monoclinic Zn2Ga2N2SO (Pm, no. 6) / SevenNet-l3i5 (machine-learned potential) / bulk modulus 118 GPa
rhombohedral Y6WS12 (R-3, no. 148) / hybrid DFT (HSE06) / lattice constant a 11.65 Å / lattice constant c 11.22 Å / density 4.166 g/cm³ / mean distance to the nearest neighbour 2.545 Å / shortest distance from Y to its first shell of neighbours 2.639 Å / longest distance from Y to its first shell of neighbours 3.075 Å